DFT results

A15 Mo3Al (Pm-3n), (111) surface
functional: DFT-r2SCAN
electron work function: 4.1 eV

cubic Li6CaCl8 (No. 225)
functional: r²SCAN+rVV10
calculated E_g: 6.9 eV

Fe3CoAl4 (I4/mmm)
functional: DFT-r2SCAN
remark: the magnetic order is undecided
magnetic moment: 0.4 μB per atom

cubic potassium cesium antimonide
functional: r²SCAN+rVV10
crystallographic density D_x: 3.54 g cm⁻³
E_hull (compound itself excluded from the hull): -33 meV per atom
atomisation energy per atom: 1.95 eV/atom

Sc3AsTe2 (C2/m)
functional: DFT-r2SCAN
shear modulus: 45 GPa
elastic modulus (E): 111 GPa

orthorhombic RbAlH2 (No. 63), (010) face
functional: band alignment in G0W0 (on r²SCAN's bands)
IP (G0W0): 3.04 eV
one-shot GW electron affinity at the most stable facet: 0.83 eV

orthorhombic Sc3Mg2 (No. 63)
functional: r²SCAN+rVV10
crystallographic density D_x: 2.60 g cm⁻³
atomisation energy per atom: 3.28 eV/atom
density of states at the Fermi energy: 1.028 per eV per atom

G-phase Nb6Ni16Si7
functional: DFT-r2SCAN
volume: 12 A^3/atom

hexagonal Hf2TlC (No. 194)
functional: DFT-r2SCAN
magnetic moment: 0.0 μB per atom

monoclinic In2SnBi2 (No. 12)
functional: r²SCAN+rVV10
magnetic moment: 0.0 μB per atom

Ba2DyCu3O7 (Pmmm)
functional: DFT-r2SCAN
remark: 4f moments left out
magnetic moment: 0.0 μB per atom

monoclinic hydrazine bisborane (No. 7)
functional: DFT-r2SCAN
volume: 8 A^3/atom

monoclinic FePd2Pt2 (No. 12)
functional: DFT-r2SCAN
K_0: 215 GPa

TbRhAs (Pnma)
functional: DFT-r2SCAN
heat of formation: -1.2 eV/atom

orthorhombic Zr2S3 (No. 70), (100) face
functional: DFT-r2SCAN
electron work function: 4.0 eV

orthorhombic Sc5As4Se (No. 71)
functional: DFT-r2SCAN
heat of formation: -1.7 eV/atom

orthorhombic Sc2Co5B4 (No. 69), (010) face, no spin
functional: DFT-r2SCAN
electron work function: 3.7 eV

ZrNbGa6 (P4/mmm)
functional: DFT-r2SCAN
magnetic moment: 0.0 μB per atom

orthorhombic SrPdCd4 (No. 63), (010) face
functional: DFT-r2SCAN
surface energy σ: 0.6 J/m2

cubic copper(I) tetracyanoborate (No. 215)
functional: DFT-HSE06
calculated minimum direct band gap: 4.98 eV

SmNbO4 (C2/c)
functional: r²SCAN+rVV10
heat of formation: -3.5 eV/atom

orthorhombic Li2BaTe2 (No. 62)
functional: DFT-r2SCAN
electronic dielectric permittivity ε_el (r2SCAN meta-GGA): 5.50

cubic MgPtBi (No. 216)
functional: r²SCANh
heat of formation: -0.6 eV/atom

orthorhombic La2Ni3Ga5 (No. 72)
functional: DFT-r2SCAN
K_0: 99 GPa

Hf2Nb2C3 (R-3m)
functional: DFT-r2SCAN
volume: 13 A^3/atom

rhombohedral InGeSe (No. 166)
functional: DFT-r2SCAN
volume: 28 A^3/atom

hexagonal Cu54Au11 (No. 174), (10-10) face
functional: DFT-r2SCAN
r2SCAN molecular adsorption energy of H2O: -0.50 eV

double perovskite La2ZnPtO6
functional: DFT-r2SCAN
magnetic moment: 0.0 μB per atom

Ba3MgSi2O8 (P-3)
functional: DFT-r2SCAN
magnetic moment: 0.0 μB per atom

La2PdCu5 (Cmcm), (041) surface
functional: DFT-r2SCAN
remark: perhaps lowered by a distortion
surface energy σ: 1.1 J/m2

tetragonal Cd2SnSe4 (No. 82), (101) face
functional: r²SCAN+rVV10
surface energy σ: 0.6 J/m2

VNi47Ge16 (I4/mmm)
functional: DFT-r2SCAN
calculated E_g: 0.0 eV